We ran RPBE//rev-vdW-DF2 on SiH3Cl(ad) → SiH3(ad) + Cl(ad) on RuSi(110) (CsCl prototype, Ru/Si-terminated) with TMM precoverage 2.1 nm⁻² (0.97 nm² cell, tmm: trimethylenemethane) (remark: it may split as it lands; the barrier may be too high, as the path starts above the reactants' lowest state; the path may rise further; only an estimate, as no saddle converged) and found that its activation barrier from the adsorbed reactant is 0.78 eV.
When the reaction Mo((CH3)3CN)2(NH3)* → Mo((CH3)3CNH)((CH3)3CN)(NH2)* on Mo/N-terminated β-Mo2N(001) is calculated with harmonic transition-state theory on r²SCAN+rVV10//rev-vdW-DF2 (remark: the same calculation in rev-vdW-DF2 missed its lab check on barriers; the program warned about an electronic state), the log10 of the forward rate constant in s⁻¹ (200 °C) is 3.4, the log10 of the forward rate constant in s⁻¹ (300 °C) is 4.9, the log10 of the forward rate constant in s⁻¹ (400 °C) is 6.0 and the log10 of the backward rate constant in s⁻¹ (300 °C) is 1.5.
We ran LC-ωPBE-D3(BJ)/SMD//B3LYP-D4 on the aqueous cleavage of the Si-O bond of Si(OSiH3)(OH)F-OSiH3 (a cluster model of SiO2) by H2F3⁻ (3 further explicit waters, etchant at 1 mol/L, associative path) (remark: this method missed its lab check; the change with temperature is unreliable) and found that its log10 of the Eyring rate per bond in s⁻¹ (80 °C, 1 mol/L of etchant) is 4.1.
We ran rev-vdW-DF2 on CH3OH* → CH2OH* + H* on Ir(211) already carrying 1.8 × 10¹⁴ CH2CHCH2/cm² (slab cell with a surface area of 1.09 nm²) and found that its C-H distance in the transition state (breaking bond) is 1.39 Å, its magnitude of the transition state's imaginary frequency (rigid slab) is 674 cm-1, its net Bader charge on the adsorbate in the transition state is 0.04 e and its zero-point correction to the forward barrier is -0.13 eV.
When one impact of a neutral 50 eV Ar atom on NH2/NH-terminated β-Si3N4(0001) (6.0 and 6.0 nm⁻², respectively) (incident along the normal, aimed at a point 0.1 Å from the highest Si atom, on a line that passes 0.52 Å from H 0.9 Å above the top and 0.98 Å from N at the top, slab at 0 K) is calculated with r²SCAN molecular dynamics (remark: not checked against measurements; a longer run might end differently; one trajectory, not a mean), the number of the slab's bonds left broken (between the atoms that remain, after relaxing) is 4 and the number of new bonds in the slab (between the atoms that remain, after relaxing) is 4.
We ran HSE06+D3(BJ)//r²SCAN+rVV10 on a single Pd adatom on bare AlN(10-10) (remark: the same calculation in r2SCAN+rVV10 missed its lab check on metal adatoms) and found that its adsorption energy from the free atom (negative if bound) is -2.732 eV.
When SiH3N(CH3)2(ads) → SiH2N(CH3)2(ads) + H(ads) on TiSi2(111) (C54 phase, Si termination, Br precoverage 8.8 nm⁻²) (slab cell with a surface area of 1.36 nm²) is calculated with rev-vdW-DF2 (remark: the layer has a lower arrangement that the search missed; the surface itself rearranges; the search may have missed a lower arrangement of the layer; may include a further rebuilding of the surface; the layer is metastable), the Si-H distance in the transition state (breaking bond) is 2.34 Å, the magnitude of the transition state's imaginary frequency (rigid slab) is 781 cm-1, the net Bader charge on the adsorbate in the transition state is -0.14 e and the zero-point correction to the forward barrier is -0.05 eV.
We ran r²SCAN on Ag at the Ge position (Ag_Ge) in zinc-blende Ge0.5Si0.5 (ordered model, q = -1) (remark: rough, as its electronic state depends on the k-points) and found that its distance from Ag to Si (the 3 nearest Si) is 2.40 Å and its distance from Ag to Si (the 4th nearest Si) is 2.42 Å.
We ran HSE on a Fe–Li defect pair (Fe_Ga–Li_Ga) in wurtzite gallium nitride (space group P63mc, no. 186) (charge -1, spin 3, about Cs symmetry, nucleus: Fe with 4 N at 1.88 to 2.00 Å, part of the defect and with the most spin) (remark: a state with opposed spins is lower; not HSE06's ground state) and found that its net spin on the atom (in its Voronoi cell) is 4.109 electrons, its net s spin on the atom (in its PAW sphere) is 0.019 electrons, its net p spin on the atom (in its PAW sphere) is 0.089 electrons and its net d spin on the atom (in its PAW sphere) is 3.912 electrons.
When a Zn atom (neighbours O at 1.98, 2.16, 2.17, 2.25 and 2.37 Å; H at 1.74 Å; nearest metal Zn at 2.48 Å; 1.74 Å from the defect) at an O vacancy holding one H (charge +1; as H on metal; the missing O was bonded to 1 In, 1 Ga and 2 Zn; nearest metals Zn at 1.8 Å, Zn at 1.9 Å, In at 2.2 Å, Ga at 2.3 Å and Zn at 3.4 Å) in a-InGaZnO (In:Ga:Zn = 2:1:3) is calculated with LAK on r²SCAN geometries (remark: such values missed their lab check; a learned potential made the glass; the sign means little, as η is near 1), the quadrupole coupling C_Q of ⁶⁷Zn is 9.4 MHz and the field-gradient asymmetry η is 0.99.
We ran r²SCAN on an interstitial Cl atom (Cl_i) in yttrium aluminum garnet (YAG) (remark: the guest may have taken a host atom's site) and found that its distance from the Cl atom to its nearest neighbour, Al (charge +2) is 2.31 Å, its distance from the Cl atom to its nearest neighbour, Al (charge +1) is 2.26 Å and its distance from the Cl atom to its nearest neighbour, Al (charge 0) is 2.28 Å.
We ran rev-vdW-DF2 on an ordered monolayer of the sulfonic acid C8H18O3S (R-SO3H → RSO3* + H*, R = octyl, H* on a surface anion) on bare hexagonal La2O3(0001) (3.74 molecules per nm², 2 per cell) (remark: this kind of calculation missed its lab check; includes a rearrangement of the surface) and found that its monolayer thickness (from the uncoated surface's top atom to the molecules', not counting H) is 9.5 Å.